Crystal; Case; Theory; Remark; Energy of segregation from the slab's innermost layers (negative when energetically favourable) [eV per La]
freestanding (-111)-oriented monoclinic HfO2 (P21/c) thin film with a thickness of 6 cation layers; with 2 H2O taken up on each face, doped with 1 La for Hf and 1 interstitial H per 44 Å² cell, dopants in the outermost cation layer; r2SCAN+rVV10; this method missed its lab check; -1.696